DFT results

crystal & space group & system & theory & result \\
\hline
Sr2AgBiS4 & P2/m & - & r²SCAN+rVV10 & avg. Bader vol. (Ag) 20.4 Å3; avg. Bader vol. (Sr) 18.4 Å3; avg. Bader vol. (Bi) 22.0 Å3; avg. Bader vol. (S) 29.5 Å3 \\
V₇Ge & Pm3̄, cubic & - & r2SCAN & N_3d(EF) of V in states/(eV·V atom) 0.89; N_4s(EF) of Ge in states/(eV·Ge atom) 0.009; N_4p(EF) of Ge in states/(eV·Ge atom) 0.052 \\
Cs₂CuBr₂Cl₂ & Cmce, orthorhombic & - & r²SCAN+rVV10 & electron effective mass for density of states calculations 6.9 m₀; effective density of states in the conduction band at 300 K 4.5e+20 cm^-3; gap to the next-higher conduction band in the same spin channel 0.00 eV; E_CBM(opposite spin) − E_CBM 3.21 eV; effective mass (holes) 2.7 m₀; m*_DOS,h 2.3 m₀ \\
Y₃Mg₇ & C2/m, monoclinic & - & r2SCAN & number of 4d electrons per yttrium atom in filled states 2.8; mean energy of the filled yttrium 4d states measured from the Fermi level -1.13 eV \\
CsCoNpSe₃ & Cmcm, orthorhombic & recoil-free γ-ray resonance absorption by neptunium-237 & r²SCAN+rVV10 & δIS (Np, rel. to NpAl₂) 8 mm/s \\
Y₅Rh₄Cu & P4/mmm, tetragonal & - & r2SCAN & number of 4d electrons per yttrium atom in filled states 2.0; mean energy of the filled yttrium 4d states measured from the Fermi level -2.42 eV; number of 4d electrons per rhodium atom in filled states 8.4; mean energy of the filled rhodium 4d states measured from the Fermi level -2.47 eV; number of 3d electrons per copper atom in filled states 9.7; mean energy of the filled copper 3d states measured from the Fermi level -3.07 eV \\
NiPt₂Zn₄ & R3̄m, rhombohedral & - & r2SCAN & plasma frequency 6.02 eV; rms Fermi velocity ⟨v_F²⟩^(1/2) 7.53 ×10⁵ m/s; bulk resistivity × electron mean free path 10.5 ×10⁻¹⁶ Ω m²; smallest intraband plasma frequency 5.48 eV; ħω_p (max) 6.28 eV; ρλ product along the best axis 9.60 ×10⁻¹⁶ Ω m² \\
YPd₂In₇ & I4/mmm, tetragonal & - & r2SCAN & zz component of the Y electric-field-gradient tensor in its principal axis system -0.40 ×10²¹ V/m²; (Vxx − Vyy)/Vzz at the Y site 0.00; zz component of the Pd electric-field-gradient tensor in its principal axis system -1.68 ×10²¹ V/m²; (Vxx − Vyy)/Vzz at the Pd site 0.00; Pd quadrupolar coupling constant CQ (absolute value) 26.8 MHz; highest Pd NQR frequency 8.05 MHz \\
Sr2Mg12Al7 & P-3 & - & r2SCAN & resistivity–mean free path product along the worst axis 23.5 ×10⁻¹⁶ Ω m² \\
Ba₃Sr(C₂O₄)₄ & P1, triclinic & - & r²SCAN shifted to the HSE06 gap & index of refraction at 589 nm for light polarized almost perpendicular to the ac-plane 1.49; refractive index n at 31° from [100] (λ = 589 nm) 1.66; refractive index at 589 nm at 31° to the c axis 1.76 \\
GaBi & Fmmm & - & r²SCAN+rVV10 & spectral width of the hyperbolic regime 0.00 eV; average imaginary part of the interband relative permittivity (800–2500 nm) 60 \\
Au₂PdGa & Fmmm, orthorhombic & - & r2SCAN & number of 5d electrons per gold atom in filled states 9.7; mean energy of the filled gold 5d states measured from the Fermi level -4.82 eV; number of 4d electrons per palladium atom in filled states 9.4; mean energy of the filled palladium 4d states measured from the Fermi level -2.98 eV; number of 4s electrons per gallium atom in filled states 1.3; mean energy of the filled gallium 4s states measured from the Fermi level -6.97 eV \\